r2SCAN+rVV10 predicts that rhombohedral Pb$_2$BiSbO$_6$ [#146] has an enthalpy of formation of -1.41 eV atom⁻¹.